Simulation summary

When AlInZnS4 in I-4 is calculated with DFT (PBEsol), the hole mass (harmonic mean over directions) is 0.479 m_e, the shear modulus (Hill average) is 23.55 GPa, the Young's modulus (Hill average) is 59.48 GPa, the elastic constant C11 is 60.35 GPa and the elastic constant C12 is 28.99 GPa.

We ran r2SCAN+SOC on IrIn2 in C2/m (+4.5% biaxial strain in the (001) plane, other dimensions held) and found that its calculated band gap is 0.00 eV.